Calculated properties

ZnCu2Sr2 in C2/m, point defect Li(Cu), site fraction 1/14 by r2SCAN -> substitution energy 0.2 eV
InAu2Hf2 in P42/mnm, point defect Tl(In), site fraction 1/8 by r2SCAN -> substitution energy 0.8 eV
Sc5SiS4 in I4/m, point defect Ni(Si), site fraction 1/4 by MACE-MPA-0 (machine-learned potential) -> substitution energy 1.1 eV
SnCu4Ag in F-43m, point defect In(Sn), site fraction 1/4 by SevenNet-0 (machine-learned potential) -> substitution energy -0.1 eV